Calculated properties

compound; space group; system; functional; remark; result
TaWMo2Co12; P-6m2; Nb substituting for Mo, 1 in 6; PBEsol; -; "electronic density of states near the Fermi level (within about 0.4 eV) 0.906 states/eV per atom; spin polarization near EF -1.63 %; total spin magnetic moment of the cell 4.27 μB; maximum site-projected spin moment 0.170 μB"
potassium silver cobalt hydride K2AgCoH6; P-3m1, trigonal; (11-20) surface plane, 11.2 Å thin film; PBEsol; -; electron affinity 2.2 eV
intermetallic MnAu3; -; (0001)-cut slab, thickness of about 9 Å, with substitution of the outermost Au by Cu; PBEsol; -; vacuum work function 4.4 eV
Y3As2PO12; C222, orthorhombic; -; r2SCAN; doubtful; harmonic average of the effective mass of holes over crystal directions 5.798 mₑ
vanadium boride V3B2; P4/mbm, tetragonal; substitutional Ge on the vanadium site (12-fold site), 1 in every 18 substituted; HSE06; -; electronic density of states near the Fermi level (within about 0.4 eV) 0.267 states/eV per atom
intermetallic IrCo4Pt; P-3m1, trigonal; -; PBEsol; -; magnetic moment per atom 1.2 μB per atom
RhPO5; C2/c, monoclinic; neutral missing O atom (site 2 of 3), cell size N_atoms = 28; PBEsol+DMFT; -; "largest screened d-shell local moment in the paramagnetic phase 0.151 μB; largest instantaneous d-electron local moment 1.430 μB"
molybdenum cobalt nickel silicide Mo3CoNi2Si3; Imm2, orthorhombic; -; PBEsol; -; "electronic density of states near the Fermi level (within about 0.2 eV) 0.856 states/eV per atom; Hill-averaged shear modulus GH 59.00 GPa; Hill-averaged Young's modulus 161.5 GPa; Poisson's ratio from the Hill-averaged bulk and shear moduli 0.369; polycrystalline longitudinal elastic wave velocity vl 6.286 km/s; S-wave velocity of the polycrystalline material 2.867 km/s"